Calculated properties

WC gives the MgCdZn3Te5 (010) surface in Cm (t_film = 8.8 Å) a VBM depth below vacuum of 5.41 eV.
r²SCAN gives the HfO2 (100) surface in Pmn21 (t_film = 3.4 Å) a VBM depth below vacuum of 7.60 eV.